## SiClF adsorbed on Si/Ti-terminated Ti5Si3(0001)
rev-vdW-DF2 results
remark: the program warned about an electronic state
shortest bond from adsorbate F to surface Ti: 2.15 Å
shortest bond from adsorbate Si to surface Ti: 2.42 Å
shortest bond from adsorbate Cl to surface Ti: 2.52 Å
F-Si bond length within the adsorbate: 1.75 Å
Si-Cl bond length within the adsorbate: 2.21 Å

## hexafluoroacetylacetone (enol) adsorbed on bare C54-TiSi2(001), adsorbed as the whole molecule, 0.64 per square nanometre
r2SCAN+rVV10 results
remark: the thin slab distorts; the surface is metastable, as it has a lower form
shortest bond from adsorbate F to surface Ti: 2.26 Å
shortest bond from adsorbate O to surface Ti: 1.91 Å
shortest bond from adsorbate C to surface Si: 2.05 Å
largest change in C-O bond length on adsorption: 0.160 Å
largest change in C-C bond length on adsorption: 0.125 Å
largest change in C-F bond length on adsorption: 0.073 Å